Simulation summary

According to HSEsol, a Ga-for-Ge substitution in FeB-type ZrGe (1/16 substitution) has an electronic DOS in a window of about ±0.4 eV centered on the Fermi energy of 0.270 states/eV per atom.
According to v2-sregTM, a Pb-for-Ag substitution in intermetallic Y<sub>2</sub>PdAg [No. 225] (dopant: Pb, 25%) has an electronic DOS in a window of about ±0.4 eV centered on the Fermi energy of 0.751 states/eV per atom.
According to r2SCAN, a Li-for-Ag substitution (next to 2 Ag and 10 Pt) in intermetallic Pt<sub>5</sub>Ag<sub>3</sub> [No. 65] (dopant: Li, 8.33%) has an electronic DOS in a window of about ±0.4 eV centered on the Fermi energy of 0.767 states/eV per atom.
At the r2SCAN+rVV10 level, a Cu-for-Co substitution in cobalt silicide Co<sub>3</sub>Si [No. 194] (1/18 substitution) shows an electronic DOS in a window of about ±0.4 eV centered on the Fermi energy of 1.063 states/eV per atom.
At the r2SCAN+SOC level, a neutral In vacancy (13-fold site) in Ti4WIn3 [P4/mmm] (32-atom cell) shows an electronic DOS in a window of about ±0.4 eV centered on the Fermi energy of 0.736 states/eV per atom.
According to r2SCAN, the scandium bismuth telluride Sc<sub>2</sub>BiTe [No. 160] has an electronic DOS in a window of about ±0.4 eV centered on the Fermi energy of 0.592 states/eV per atom.
According to PBEsol, a Cd-for-Pd substitution in strontium magnesium palladium germanide SrMgPdGe<sub>2</sub> [No. 119] (1/5 substitution) has an electronic DOS in a window of about ±0.4 eV centered on the Fermi energy of 0.285 states/eV per atom.
At the r2SCAN level, the molybdenum nitride MoN [No. 194] shows an electronic DOS in a window of about ±0.4 eV centered on the Fermi energy of 0.390 states/eV per atom.
According to HSE06, a neutral vacancy on the Bi sublattice in intermetallic Mg<sub>3</sub>Rh<sub>3</sub>Bi [No. 166] (simulation box of 28 atoms) has an electronic DOS in a window of about ±0.4 eV centered on the Fermi energy of 0.217 states/eV per atom.
According to rVV10, neutral vanadium on the Te site (site 2 of 4) in tungsten molybdenum vanadium telluride WMo<sub>2</sub>VTe<sub>8</sub> [No. 25] (simulation box of 24 atoms) has an electronic DOS in a window of about ±0.4 eV centered on the Fermi energy of 0.478 states/eV per atom.
According to PBEsol, a Se-for-Te substitution in Sn<sub>3</sub>AsTe<sub>2</sub> [No. 2] (1/12 substitution) has an electronic DOS in a window of about ±0.4 eV centered on the Fermi energy of 0.441 states/eV per atom.
At the PBEsol level, the tantalum boride Ta<sub>3</sub>B<sub>4</sub> [No. 71] shows an electronic DOS in a window of about ±0.4 eV centered on the Fermi energy of 0.270 states/eV per atom.
At the WC level, intermetallic WNi<sub>12</sub>Zn<sub>3</sub> [No. 123] shows an electronic DOS in a window of about ±0.4 eV centered on the Fermi energy of 0.993 states/eV per atom, a spin polarization P close to the Fermi level of -25.95 % and a maximum atom-resolved spin moment of 0.414 μ_B.
According to r2SCAN, a Cd-for-Pd substitution (5-fold site) in lanthanum palladium titanium germanide La<sub>2</sub>Pd<sub>3</sub>TiGe<sub>4</sub> [No. 21] (1/9 substitution) has an electronic DOS in a window of about ±0.4 eV centered on the Fermi energy of 0.426 states/eV per atom.
According to PBEsol, Sr<sub>3</sub>RuSb<sub>2</sub>O<sub>6</sub> [No. 164] has an electronic DOS in a window of about ±0.4 eV centered on the Fermi energy of 0.362 states/eV per atom.
According to PBEsol, intermetallic FeCo<sub>2</sub>PtNi<sub>4</sub> [No. 47] has an electronic DOS in a window of about ±0.4 eV centered on the Fermi energy of 1.122 states/eV per atom, a spin polarization P close to the Fermi level of -54.75 % and a maximum atom-resolved spin moment of 2.716 μ_B.
According to r2SCAN-L, intermetallic MnPt<sub>12</sub>In<sub>3</sub> [No. 123] has an electronic DOS in a window of about ±0.4 eV centered on the Fermi energy of 0.692 states/eV per atom, a spin polarization P close to the Fermi level of 10.30 % and a maximum atom-resolved spin moment of 3.811 μ_B.
According to HSE06, neutral Pt on the Ag site in intermetallic PtAgBi<sub>6</sub> [No. 148] (simulation box of 32 atoms) (remark: doubtful) has an electronic DOS in a window of about ±0.4 eV centered on the Fermi energy of 0.395 states/eV per atom.
At the OFR2 level, alpha-Sr<sub>2</sub>VO<sub>4</sub> shows an electronic DOS in a window of about ±0.4 eV centered on the Fermi energy of 0.280 states/eV per atom, a spin polarization P close to the Fermi level of 85.60 % and a maximum atom-resolved spin moment of 0.878 μ_B.
At the HSE12s level, Ti5In3 [Cmmm] shows an electronic DOS in a window of about ±0.4 eV centered on the Fermi energy of 0.787 states/eV per atom.
At the HSE06+D3(BJ) level, Ce substituting for Ta (site 2 of 2) in 6R-TaS2 [R3m] (1 in 8) shows an electronic DOS in a window of about ±0.4 eV centered on the Fermi energy of 0.427 states/eV per atom.
At the PBEsol level, a Pb-for-Ta substitution in intermetallic TaNbW<sub>4</sub> [No. 164] (1/6 substitution) shows an electronic DOS in a window of about ±0.4 eV centered on the Fermi energy of 0.506 states/eV per atom.
According to MGGAC, intermetallic Pd<sub>4</sub>Zn<sub>2</sub>GaSn [No. 123] has an electronic DOS in a window of about ±0.4 eV centered on the Fermi energy of 0.355 states/eV per atom.
According to r2SCAN, a neutral Zr vacancy (next to 12 Zr) in YZr11 [P6/mmm] (36-atom cell) has an electronic DOS in a window of about ±0.4 eV centered on the Fermi energy of 1.168 states/eV per atom.